Calculated properties

Crystal; Case; Functional; Remark; Result
In on Al's site near the interface of amorphous Al2O3 on bixbyite In2O3(001); 1.4 Å into the amorphous Al2O3 from interface 1, at a site bonded to 4 O, Fermi level at the VBM of bixbyite In2O3, against tetragonal In and fcc Al; HSE06; "one site in one model; not converged with the cell's size; a hybrid's energy for a metal is a doubtful reference; not checked against measurements"; formation energy (charge 0) 4.08 eV
V_Ga near the interface of HfO2 with the (0001) face of GaN; GaN/HfO2, Ga-polar (0001) GaN at interface 1, 6.1 Å into GaN, 4×N coordination, EF at VBM of GaN, against α-Ga; HISS; "one site in one model; a hybrid's energy for a metal is a doubtful reference; not checked against measurements"; "formation energy (charge 0) 7.96 eV; formation energy (charge -1) 9.76 eV; formation energy (charge -2) 11.98 eV"
carbon on the silicon site near the Si4O5N2/silicon(001) interface; 1.5 Å into the amorphous Si4O5N2 from interface 2, at a site bonded to 1 N + 3 O, Fermi level at the VBM of Si, against graphite and Si; HISS; "one site in one model; not checked against measurements"; formation energy (charge 0) 6.88 eV
interstitial oxygen in amorphous indium gallium oxide (In:Ga = 2:1); at a site where it rests at charge 0 as a peroxide ion, with O bonded to Ga at 2.14 Å, In at 2.24 Å, In at 2.44 Å, and O bonded to Ga at 2.05 Å, In at 2.23 Å, In at 2.40 Å, In at 2.63 Å, Fermi level at the conduction band minimum, against ½O2; HSE06 (relaxed in HSE06); "a learned potential made the glass; not checked against measurements, and a related check on crystals missed; one site in one model"; formation energy (charge -2) -1.42 eV
Sc(N(CH3)2) adsorbed on Sc/Si-terminated ScSi(010) (axes c < a < b); -; r2SCAN+rVV10//rev-vdW-DF2; the same calculation in rev-vdW-DF2 missed its lab check; formation energy (against Sc(s), CH4(g), NH3(g) and H2(g)) 1.37 eV
PF2* on Al-terminated NiAl(100); -; r2SCAN+rVV10//rev-vdW-DF2; "the same calculation in rev-vdW-DF2 missed its lab check; an adsorbate has partly split"; formation energy (against HF(g), PH3(g) and H2(g)) -3.45 eV
H interstitial near the Al2O3/In0.5Ga0.5As(110) interface; 6.0 Å into the amorphous Al2O3 from interface 2, the lower (110) face of In0.5Ga0.5As against Al2O3, bonded to 1 O at charge +1, bonded to 2 Al at charge -1, Fermi level at the VBM of In0.5Ga0.5As, against H2 molecules; HSE06; "one site in one model; includes a wider rearrangement of the stack; its depth differs with its charge; not checked against measurements"; formation energy (charge -1) 0.44 eV
SiH2CH3 adsorbed on Si-terminated TaSi2(10-12) precovered with 7.9 Br per nm²; A = 1.53 nm²; rev-vdW-DF2; "this method missed its lab check on clean surfaces; the surface itself rearranges; the layer rearranges into a higher form than its reference, and a lower one may exist; the layer has a lower arrangement that the search missed; may include a further rebuilding of the surface"; "formation energy (against CH4(g), SiH4(g) and H2(g)) 0.52 eV; change in adsorption energy from the clean surface (positive if weaker) 1.35 eV"
CH3CH2O on O/Ru(0001) at an O precoverage of 9.8 atoms/nm²; A = 1.02 nm²; rev-vdW-DF2; this method missed its lab check on clean surfaces; "formation energy (against CH4(g), H2O(g) and H2(g)) 1.08 eV; change in adsorption energy from the clean surface (positive if weaker) 0.38 eV"
atomic H on mixed-terminated (Al/Rh) RhAl(110) precovered with 15.8 Al/nm²; A = 1.01 nm²; r2SCAN+rVV10//rev-vdW-DF2; "the same calculation in rev-vdW-DF2 missed its lab check on clean surfaces; the surface itself rearranges"; "formation energy (against H2(g)) 0.00 eV; change in adsorption energy from the clean surface (positive if weaker) 0.60 eV"
interstitial oxygen in amorphous indium gallium oxide (In:Ga = 1:1); at a site where it rests at charge 0 as a peroxide ion, with O bonded to Ga at 1.89 Å, In at 2.21 Å, and O bonded to In at 2.15 Å, Ga at 2.27 Å, In at 2.37 Å, Fermi level at the conduction band minimum, against ½O2; DD-PBE0; "a learned potential made the glass; not checked against measurements, and a related check on crystals missed; a single hole may be bound too weakly; one site in one model"; formation energy (charge -1) -0.15 eV
cyclo[CCCHCHCH] adsorbed on Pt(111); -; optB88-vdW//rev-vdW-DF2; the same calculation in rev-vdW-DF2 missed its lab check; formation energy (against CH4(g) and H2(g)) 6.36 eV
CH2CH2I on O/Mo(110) at an O precoverage of 10.7 atoms/nm²; A = 1.12 nm²; RPBE//rev-vdW-DF2; "the same calculation in rev-vdW-DF2 missed its lab check on clean surfaces; the layer rearranges into a higher form than its reference, and a lower one may exist; the layer has a lower arrangement that the search missed"; formation energy (against CH4(g), HI(g) and H2(g)) 2.34 eV
a Ga vacancy near the interface of Al2SiO5 on GaN(0001); 0.8 Å into the GaN from interface 1, the Ga face, (0001), of GaN against Al2SiO5, at a site bonded to 3 N + 1 O, Fermi level at the VBM of GaN, against α-Ga; HSE06; "one site in one model; a broken-symmetry spin state; a hybrid's energy for a metal is a doubtful reference; not checked against measurements"; formation energy (charge 0) 7.50 eV
Mo(HI)NI adsorbed on the Mo/N-terminated (001) surface of β-Mo2N; -; rev-vdW-DF2; "this method missed its lab check; some starts fell apart, so it may be short-lived"; formation energy (against Mo(s), HI(g), NH3(g) and H2(g)) -1.59 eV
CCO_ads on rhodium (100); -; rev-vdW-DF2; this method missed its lab check; formation energy (against CH4(g), H2O(g) and H2(g)) 2.35 eV
near-interfacial O_i defect in the a-HfO2/single-layer WSe2 heterostructure; 6.8 Å into the amorphous HfO2 from interface 2, bonded to 3 Hf at charge 0, bonded to 3 Hf at charge -2, Fermi level at the VBM of monolayer WSe2, against O2 molecules; r2SCAN+rVV10; "one site in one model; the defect moves or rebonds away from this site; not checked against measurements"; formation energy (charge 0) 0.60 eV
SiH2Cl surface species on the silicon termination of C54-TiSi2(111) with C6H6 preadsorbed at an areal density of 1.7 nm⁻²; A = 1.82 nm²; RPBE//rev-vdW-DF2; the same calculation in rev-vdW-DF2 missed its lab check on clean surfaces; formation energy (against SiH4(g), HCl(g) and H2(g)) -0.75 eV
V_Ga near the interface of SiO2 with the (1-100) face of GaN; 1.5 Å into the GaN from interface 2, at a site bonded to 4 N, Fermi level at the VBM of GaN, against α-Ga; HSE06; "one site in one model; not converged with the cell's size; a hybrid's energy for a metal is a doubtful reference; not checked against measurements"; formation energy (charge -3) 13.31 eV
HfI adsorbed on Hf/N-terminated HfN(100); -; optB88-vdW//rev-vdW-DF2; the same calculation in rev-vdW-DF2 missed its lab check; formation energy (against Hf(s), HI(g) and H2(g)) -1.02 eV
near-interface V_As in a pseudomorphic In0.5Al0.5As/In0.5Ga0.5As(001) heterostructure; 5.1 Å into the In0.5Al0.5As from interface 1, at a site bonded to 2 Al + 2 In, Fermi level at the VBM of In0.5Ga0.5As, against grey As; HSE06; "one site in one model; the defect moves or rebonds away from this site; not converged with the cell's size; not checked against measurements"; formation energy (charge -3) 6.50 eV
boron interstitial near the heterointerface of an amorphous Al2O3 film on amorphous InGa3Zn2O8; 1.4 Å into the amorphous InGa3Zn2O8 from interface 2, bonded to 4 O at charge +3, bonded to 1 Ga + 2 O at charge +1, Fermi level at the VBM of amorphous InGa3Zn2O8, against α-rhombohedral B; r2SCAN; "one site in one model; includes a wider rearrangement of the stack; not checked against measurements"; formation energy (charge +2) -3.23 eV
SiH3 adsorbed on Si-terminated NbSi2(10-12) precovered with 16.3 F per nm²; A = 1.53 nm²; optB88-vdW//rev-vdW-DF2; "the same calculation in rev-vdW-DF2 missed its lab check on clean surfaces; the surface itself rearranges; the layer rearranges into a higher form than its reference, and a lower one may exist; the layer has a lower arrangement that the search missed; may include a further rebuilding of the surface"; "formation energy (against SiH4(g) and H2(g)) 0.38 eV; change in adsorption energy from the clean surface (positive if weaker) 1.23 eV"
CH3C(CH)(O)O_ads on iridium (100); -; RPBE//rev-vdW-DF2; the same calculation in rev-vdW-DF2 missed its lab check; formation energy (against CH4(g), H2O(g) and H2(g)) 4.59 eV